Calculated properties

CdSn2CuO4 [P4mm]
functional: rev-vdW-DF2
calculated band gap: 0.00 eV

Bi4S3Te3 [R3m], +1% uniaxial strain parallel to [1-100]
functional: PBE+D3(BJ)
lattice constant a: 4.216 Å
lattice constant c: 57.40 Å
density: 7.459 g/cm³
mean distance to the nearest neighbour: 2.954 Å
shortest distance from Te to its first shell of neighbours: 3.019 Å
longest distance from Te to its first shell of neighbours: 3.038 Å

CrMoN2 [Pmm2]
functional: PET-OMat-S (machine-learned potential)
volume: 9.2 Å³/atom

MgHfO3 [I4/mcm]
functional: PBE
mean electron mass: 0.32 m_e

Al3PAs2 [P3m1], +0.5% biaxial strain parallel to (0001)
functional: WC
volume: 22.3 Å³/atom

FeCo2 [R3m], -1.5% biaxial strain in the (10-10) plane
functional: PBEsol
volume: 10.8 Å³/atom

TiVO4 [I-4m2], +3.6% biaxial strain parallel to (001)
functional: LDA
density of states within about 0.2 eV of the Fermi level: 0.591 states/eV per atom
spin polarisation near the Fermi level: 90.17 %
largest spin moment on one atom: 0.984 μB

YCI, sheet, uniaxial strain of +4.5% in the sheet plane, transverse to the shortest primitive vector
functional: LDA
density of states within about 0.2 eV of the Fermi level: 0.312 states/eV per atom
energy relative to the unstrained cell: 9.475 meV/atom
uniaxial stress, positive in tension: 2.961 N/m

ZnGaS2Cl [P2/m], at 3 GPa
functional: PBE
lattice constant a: 3.931 Å
lattice constant b: 3.480 Å
lattice constant c: 7.372 Å
density: 3.934 g/cm³
mean distance to the nearest neighbour: 2.382 Å
shortest distance from Cl to its first shell of neighbours: 2.625 Å

LaYO3 [R-3c]
functional: HSE06
calculated smallest direct gap: 5.800 eV

Pb3Se2Te [C2/m]
functional: LDA
lattice constant a: 18.99 Å
lattice constant b: 4.353 Å
lattice constant c: 8.700 Å
density: 8.613 g/cm³
mean distance to the nearest neighbour: 3.035 Å
β of the conventional cell: 103.4 °

Ag2GaAlS4 [Aem2]
functional: PBEsol
shear modulus (Hill average): 19.79 GPa
Young's modulus (Hill average): 54.17 GPa
highest zone-centre vibration of the computed cell: 470.7 cm⁻¹
energy relative to the I-4 order: 58.11 meV/atom